We ran RPBE on r²SCAN geometries on vacancy-mediated cobalt diffusion in zirconium nitride (ZrN) [Fm3̄m, no. 225] (replacing zirconium, with a zirconium-site vacancy as its partner) (remark: the same calculation in r2SCAN missed its lab check) and found that its Q at fixed vacancy concentration is 2.41 eV. We ran optB88-vdW//rev-vdW-DF2 on the surface reaction MoF₆* + Al* ⟶ MoF₅* + AlF* on the Mo(110) slab (remark: the same calculation in rev-vdW-DF2 missed its lab check; an adsorbed state has a lower form, perhaps behind a barrier; the barrier may be too low, as DFT didn't follow the whole path) and found that its ETS − EIS, with the reactants adsorbed separately as the initial state is 0.20 eV. When a single Pt dopant replacing a host atom 3.8 Å under the Ir(100) surface is calculated with r²SCAN+rVV10 on rescaled rev-vdW-DF2 geometries (remark: the same calculation in rev-vdW-DF2 missed its lab check on pure metals; the real surface reconstructs, unlike this one), the substitutional formation energy E_form (Pt supplied by solid platinum, Ir removed to solid iridium) is 0.18 eV. We ran PBE0-D3(BJ) on the gas-phase reaction Si(OMe)3(acac) → Si(OMe)3 + acac (acac: acetylacetonato) (remark: not checked against measurements) and found that its BDE_298 is 413.3 kJ mol⁻¹ and its ΔS of reaction at T = 298 K and p = 1 bar is 239 J/(mol K). When the reaction Hf(NMe2)4 → C8H23HfN4* + H* (by C-H scission; Hf(NMe2)4 = tetrakis(dimethylamido)hafnium) at a full inhibitor layer of pyridine (bound by pyridine → pyridine*; 2.5 per nm²) on bare Ru(0001) (1.57 nm² cell) is calculated with optB88-vdW//r²SCAN+rVV10 (remark: not checked against measurements; an unconfirmed saddle; the inhibitors move aside, over an unknown barrier), the ETS − E(separated reactants) is -0.07 eV, the reaction barrier from the adsorbed state is 0.98 eV and the inhibitor-induced shift in transition-state energy (inhibited minus uninhibited surface, each at its best site) is 2.65 eV. When an MFM capacitor at V = 0 (film: Pca21 Hf₀.₅Zr₀.₅O₂ (001), both electrodes: Mo (110)) (8 cation planes thick, ordered alloy, bcc Mo strained to fit the film, abrupt single-domain model, polarization counted from cubic fluorite, with 1/2 O removed and 1/2 F added for each outermost cation at its top interface, polarized toward the top interface, at the interface that the polarization points away from) is calculated with r²SCAN+rVV10 (remark: not checked against measurements), the interlayer spacing between the last cation layer of the film and the first electrode layer is 2.79 Å, the electrode rumpling (first atomic layer) is 0.27 Å, the areal Bader charge density of the nearer half of the electrode is 3.09 e/nm², the Bader atomic charge averaged over the film's outermost O atoms is -1.24 e and the largest outward offset of the film's O from its terminal cation layer is 1.48 Å. When a surface Zr atom (bonded to 6 O, and to Cl of the adsorbate; 1.5 Å below the adsorbate-free surface's top heavy atom) beside reacted SiMe3Cl (split into C3H9Si (on O) and Cl (on Zr)) on hydroxylated monoclinic ZrO2(-111), with 4.5 bridging OH per nm² (coverage 0.75 per nm²) is calculated with r²SCAN ΔSCF on r²SCAN+rVV10 geometries (remark: its lab check passed, but had no case like this; its calibration, in a metal, may not carry over; other products may be lower; less sure for a transition metal in a compound), the Zr 3d5/2 XPS peak position on a binding-energy scale zeroed at the adsorbate-free surface's vacuum level and calibrated with one measured line is 185.84 eV. When a free-standing (101) film of 4 cation layers cut from polar orthorhombic (Pca21) HfO2 (polar axis c, with 1 × (F⁻ added on the positive face and O replaced by F on the negative face) per 36 Å² cell) is calculated with LDA on r²SCAN+rVV10 geometries (remark: not checked against measurements), the γ_surf (mean of both faces, relative to the crystal and free HF and H2O at 0 K) is 1.25 J m⁻², the total energy referenced to the monoclinic (P21/c) bulk crystal and isolated HF and H₂O at T = 0 K is 757.0 meV per cation, the total energy of the corresponding bulk phase relative to the bulk m-phase (P21/c) is 48.6 meV per cation, the energy of reaction of HF with the clean slab to give surface charges and H₂O, per charge pair (negative if downhill) is -3.506 eV and the E_vac(P+ face) − E_vac(P− face) is -0.66 eV. We ran HSE06 on r²SCAN geometries on a Zn atom (bonded to 4 O; 3.98 Å from the defect) at an O vacancy holding one H (charge +1; as H on metal; the missing O was bonded to 1 In, 1 Ga and 2 Zn; nearest metals Zn at 2.0 Å, Zn at 2.0 Å, In at 2.2 Å, Ga at 2.5 Å and Zn at 3.4 Å) in amorphous InGaZnO_x (In/Ga/Zn molar ratio 1/1/2) (remark: such values missed their lab check; a learned potential made the glass) and found that its ⁶⁷Zn NQCC (C_Q) is 24.7 MHz. When the surface reaction hfac(ads) → CF₃C(O)CC(CF₃)O(ads) + H(ads) on Rh(211) (hfac: hexafluoroacetylacetonate) is calculated with harmonic transition-state theory on rev-vdW-DF2 (remark: this method missed its lab check on barriers), the log10 k_fwd (s⁻¹) at 200 °C is 4.9, the log10 k_fwd (s⁻¹) at 300 °C is 6.5, the log10 k_fwd (s⁻¹) at 400 °C is 7.6 and the base-10 logarithm of the per-site reverse rate constant in s⁻¹ at 300 °C and unit coverages is 8.1. We ran r²SCAN on a Zn atom (neighbours O at 1.97, 2.01, 2.04 and 2.09 Å; H at 1.81 Å; nearest metal Ga at 2.97 Å; 1.81 Å from the defect) at interstitial H (charge -1; as H on metal; nearest metals Zn at 1.8 Å, Zn at 2.0 Å, Ga at 2.0 Å, Ga at 2.8 Å and Zn at 3.1 Å) in a-InGaZnO₄ (cooling rate 3 K/ps) (remark: such values missed their lab check; a learned potential made the glass; usually not the lowest form at this charge; the sign means little, as η is near 1) and found that its ⁶⁷Zn NQCC (C_Q) is 6.7 MHz and its η (EFG) is 0.99. When the gas-phase dissociation GeCl4(py)⁺ (in loosely held pieces) → GeCl3(py)⁺ + Cl (py: pyridine) is calculated with ωB97M-V//ωB97X-D3(BJ) (remark: not checked against measurements; DFT may falsely share the charge between the ion's pieces), the energy change on dissociation at 0 K is 0.19 eV. We ran PBE0-D4//rev-vdW-DF2 on the sublimation Al2(C6H14NO)2(Me)4(s) → Al2(C6H14NO)2(Me)4(g) (C6H14NO has SMILES CNCC(C)(C)C[O-]) (molecular solid, P21/c, 2 f.u. per primitive cell) (remark: the same calculation in rev-vdW-DF2 missed its lab check on differences between like compounds) and found that its static-lattice sublimation energy is 123.5 kJ mol⁻¹, its estimated sublimation enthalpy ΔH_sub at 298 K (static ΔE_sub − 2RT) is 118.5 kJ mol⁻¹ and its dispersion component (D4) of the static energy of sublimation is 122.4 kJ mol⁻¹. When Al(CH₃)₂ on Al/Ni-terminated NiAl(110) is calculated with RPBE//rev-vdW-DF2 (remark: the same calculation in rev-vdW-DF2 missed its lab check), the E_form (ref. Al(s), CH₄(g), H₂(g)) is 0.82 eV. We ran r²SCAN on a pair made of a carbon-for-silicon substitution and the oxygen self-interstitial (C_{Si}–Oᵢ) in low quartz (silica) (charge 0, C1 symmetry, local vibrational mode: the 3rd highest of 5, mainly a stretch of O-O, in a phonon gap) (remark: its lab check passed, but had no case like this) and found that its harmonic vibrational frequency shift on substituting ¹³C for the defect's ¹²C is -4.2 cm^-1, its harmonic ¹⁶O → ¹⁸O isotope shift for the defect O atom is -22.7 cm^-1 and its harmonic mode shift Δν upon ¹⁸O labeling of one ¹⁶O site 1.45 Å away from the defect O is -18.4 cm^-1. When an O atom (bonded to 1 Ga and 3 Zn; 3.83 Å from the defect) at interstitial H (charge -1; as a hydroxyl; nearest metals Zn at 2.4 Å, Zn at 2.4 Å, Zn at 2.6 Å, Ga at 2.7 Å and Ga at 2.8 Å) in amorphous InGaZnO_x (In/Ga/Zn molar ratio 1/3/6) is calculated with r²SCAN (remark: not checked against measurements; a learned potential made the glass; metals trap two of the electrons, and in HSE06 such forms are almost never as stable as charge +1; includes a lasting rearrangement of the glass; without the cell's charged background, about 0.2 eV higher per unit of positive charge; with the core hole its sign may differ), the O 1s binding energy shift without final-state effects, relative to the O average in the defect-free film is -0.01 eV and the initial-state contribution to the O 1s binding energy shift, referenced to the same atom with no defect present is -0.18 eV. We ran PBE0-D3(BJ) on the gas-phase reaction InMe3(NCMe) → InMe3 + MeCN (NCMe: acetonitrile) and found that its In-L bond length in the reactant (L = leaving ligand, bound through N) is 2.475 Å, its Σ(Wiberg-Mayer bond orders) to the leaving ligand is 0.30, its relaxed bond force constant k_relaxed for the bond that dissociates is 32 N/m, its total Bader charge of the departing ligand in the reactant complex is 0.04 e and its ΔE_elec for dissociation into unrelaxed fragments is 50 kJ mol⁻¹. When a phosphorus-for-gallium substitution (P_{Ga}) in monoclinic gallium(III) oxide (tetrahedrally coordinated Ga site, charge state +2, free-carrier scattering neglected, defect concentration 1 × 10²⁰ cm⁻³, directionally averaged) is calculated with r²SCAN + T-matrix and Boltzmann transport (remark: this method missed its lab check on dopants that give free carriers), the κ_lat at 300 K with the defects modeled as pure mass disorder is 18.2 W/m·K. When LaNi₂Al₃ [Cmcm, no. 63] (r²SCAN geometry, cell setting with c < b < a) is calculated with r²SCAN, the ballistic conductance per unit area across the (111) plane is 0.362 ×10¹⁵ S/m². We ran GGA-PBEsol on the band of the Mo-F stretch of F bonded to Mo (one mode per cell) at the reacting site after the step O-MoF5* + H2O → O-MoF4(OH)* + HF (earlier: MoF6 binds at O-H and loses F as HF) on OH-terminated α-Al₂O₃(0001) with 15.3 bridging OH nm⁻² (cell area 1.4 nm²) (remark: such values missed their lab check in r2SCAN+rVV10; the product may have lower forms) and found that its harmonic vibrational wavenumber ν̃ is 684 cm^-1. We ran HSE on interstitial Al in diamond cubic Si [Fd-3m] (charge +2, spin 1/2, about Td symmetry) and found that its total spin population on the Al atoms is 0.22 electrons and its total spin population on the Si atoms is 0.77 electrons. We ran r²SCAN on HSE06 geometries on a pair made of a vacant indium site and a vacant phosphorus site (Va_{In}–Va_{P}) in ZB indium phosphide (charge +1, spin 1/2, about Cs symmetry, nucleus: In with 4 P at 2.54 to 2.57 Å, 2.56 Å from the atom with the most spin) and found that its atomic spin population (Voronoi partitioning) is -0.001 electrons. We ran GGA-PBEsol on a perovskite superlattice with SrTiO₃ and CaHfO₃ layered parallel to the (111) plane (1 and 1 cation planes in turn, stress-free, space group Pc, pseudocubic axes a ≤ b ≤ c, single domain at 0 K and fixed strain) (remark: the same calculation in r2SCAN+rVV10 missed its lab check; the cell is polar, so this may be a frozen ferroelectric's response; omits the quantum motion that keeps real SrTiO3 non-polar) and found that its secant permittivity along the layer normal between ±1 MV/cm is 51.8, its polarization induced by 1 MV/cm (normal to the layers, in the stiffer sense) is 4.37 μC/cm², its energy density stored at 1 MV/cm (normal to the layers, in the stiffer sense) is 2.16 J/cm³, its polarization induced by 1 MV/cm (normal to the layers, in the softer sense) is 4.62 μC/cm² and its energy density stored at 1 MV/cm (normal to the layers, in the softer sense) is 2.33 J/cm³. We ran r²SCAN+rVV10 with PBEsol's Born charges and ε∞ on a rutile TiO₂ supercell (12 formula units) containing 1 oxygen vacancy and 2 La substituting for Ti (configuration: lowest energy found, geometry: stress-free, space group: P1, axes: ideal rutile with a ≤ b, single domain, 0 K, fixed strain) (remark: this method missed its lab check; the rutile cell is probably only metastable; the rutile cell is partly reconstructed; the rutile cell can't hold a distortion that may lower it; the cell is polar, so this may be a frozen ferroelectric's response; undoped rutile TiO2 comes out much too soft) and found that its minimum eigenvalue of the total (electronic + ionic) dielectric tensor is 39.0, its middle eigenvalue of ε_static is 40.8 and its largest eigenvalue of the static dielectric tensor is 70.3.